DFT results

Task: estimate the HSE result for MoSi2N4 (monolayer, freestanding) with Cl in place of one inner N atom (remark: not checked against measurements).
Answer: formation energy when neutral (from Cl2 gas and N2 gas) 4.07 eV

Q: What does LAK on r2SCAN geometries give for Ge (Fd-3m) with Bi on 1.56% of the Ge sites (6.8×10²⁰ cm⁻³) (periodic array of neutral dopants, at the undoped r2SCAN lattice, no spin-orbit coupling, conduction band edge taken at L) (remark: not checked against measurements)?
A: The doped-to-undoped band velocity ratio at the Fermi surface, corrected for supercell band folding is 0.95, the spectral weight retained by the unfolded band at EF is 86 %, the projection of the band onto Bi atoms at the Fermi surface is 7.8 % and the replaced-atom character of the undoped band at the Fermi surface is 1.6 %.